Computed values

1. CrIn2SbO8 (Cmmm): DFT-HSE06 computed largest Eg near the Fermi energy 1.576 eV, computed HOMO-LUMO gap 1.576 eV, maximum atom-resolved spin moment 1.082 μ_B
2. Pd14CuBi (Amm2), neutral missing palladium atom (V_Pd) (site 3 of 7), 32-atom cell, from the pure elements: optB86b-vdW (remark: doubtful: it includes the strain energy of another functional's geometry) formation enthalpy 1.2 eV
3. Na2ZnTiSSe3 (Cm): DFT-PBEsol (remark: doubtful) conduction-band effective mass 0.82 m0
4. PtSe2 (R-3m), Rh substituting for Pt, 1 in 8: SOGGA11 computed HOMO-LUMO gap 0.000 eV
5. NbSn5 (Pmma), titanium incorporated on the niobium sublattice (Ti_Nb), 1 in 4: r2SCAN+SOC (remark: doubtful: it includes the strain energy of another functional's geometry) energy of substitution -0.5 eV
6. Ir5Pt(010) (Cmmm), 17.3 Å film: DFT-r2SCAN surface formation energy 3.4 J m-2
7. CaZrP2(11-20) (R3m), 5.7 Å film: DFT (LDA) (remark: doubtful: it includes the strain energy of another functional's geometry) surface formation energy 1.5 J m-2
8. La4Sn3 (I-43d), neutral missing tin atom (V_Sn), 28-atom cell, Sn-rich: DFT-HSE06 (remark: doubtful: it includes the strain energy of another functional's geometry) formation enthalpy 3.2 eV
9. MnNi3S4 (P-43m): PBEsol+DMFT highest long-lived on-site d-electron moment in the paramagnetic (PM) phase 0.204 μ_B, max. instantaneous d moment 2.013 μ_B
10. InGa7 (I4/mmm): r2SCAN-L atomic volume 20 Å³ per atom
11. Ba2Bi3SbO8 (Cm): PBEsol+D3 (remark: doubtful: it includes the strain energy of another functional's geometry) formation energy per atom -1.8 eV/atom
12. Fe6CoPt2Ni(110) (P4mm), 7.7 Å film: DFT-r2SCAN mean NN distance 2.468 Å, slab thickness d between the centres of the outermost atoms 6.234 Å, smallest interatomic separation 2.326 Å
13. Hf5Fe4Pd(101) (P4/mmm), 12.1 Å film: DFT-HSE06 near-Fermi-level density of states (DOS, window half-width ≈ 0.2 eV) 0.359 states/eV per atom
14. Ba2IrO4 (I4/mmm), Sc substituting for Ir, 1 in 5: DFT-PBEsol cell length a 4.000 Å, c 13.25 Å, mean distance between the dopant and its 6 nearest neighbours 2.090 Å, volume change per atom 0.845 %
15. YScPd (Pnma), gold incorporated on the palladium sublattice (Au_Pd), 1 in 8: r2SCAN+rVV10 near-Fermi-level density of states (DOS, window half-width ≈ 0.4 eV) 1.002 states/eV per atom
16. ZrNiAl(10-10) (P-62m), 5.9 Å film: DFT-PBEsol near-Fermi-level density of states (DOS, window half-width ≈ 0.2 eV) 0.928 states/eV per atom
17. Sc4FeCu3 (Pmmm): PET-OMat-S (machine-learned potential) atomic volume 17 Å³ per atom
18. elpasolite-type K2LiFeF6, bromine incorporated on the fluorine sublattice (Br_F), 1 in 24: DFT-r2SCAN total spin moment ms of the cell 20 μ_B, maximum atom-resolved spin moment 4.162 μ_B
19. B5N3As2 (Cm), tellurium incorporated on the arsenic sublattice (Te_As) (site 1 of 2), 1 in 6: DFT (LDA) computed HOMO-LUMO gap 0.000 eV
20. MgRh2Al(110) (P4/mmm), 4.2 Å film: DFT-HSE06 computed Eg 0.0 eV
21. fergusonite YNbO4 (C2/c): HLE17 computed largest Eg near the Fermi energy 3.867 eV, computed HOMO-LUMO gap 3.867 eV; vs measured: band gap = 4.1 eV
22. Co3Si (P63/mmc), antimony incorporated on the cobalt sublattice (Sb_Co), 1 in 18: DFT-HSE06 near-Fermi-level density of states (DOS, window half-width ≈ 0.4 eV) 0.419 states/eV per atom
23. Y5Pd2Ag (Fmmm), neutral missing yttrium atom (V_Y) (3-fold site), 32-atom cell, from the pure elements: PET-OMAD-S (machine-learned potential) formation enthalpy 1.8 eV
24. Fe3RhCo2(110) (P4/mmm), 6.0 Å film: DFT-PBEsol surface formation energy 2.5 J m-2